LiMgPdSn-type AlCoFeTi, (110)-oriented surface, NSP calculation / DFT (r2SCAN) / surface energy γ 2.98 J/m2
Ag2CdSiSe2S2 (C2) / r2SCAN+rVV10 / maximum M_2 (longitudinal acoustic mode) 27.43 10⁻¹⁵ s³/kg / largest Brillouin scattering figure of merit n⁷p²/ρv 1070.2 10⁻⁹ m² s/kg / pressure coefficient of the mean refractive index 5.63 10⁻³ per GPa / maximum stress-optic coefficient 63 per TPa
Al3Co4Fe (Im-3m), (321)-oriented surface / DFT (r2SCAN) / surface energy γ 2.66 J/m2
SbAs3Se6 (P-1) / vdW-DF-cx / calculated bandgap energy 0.65 eV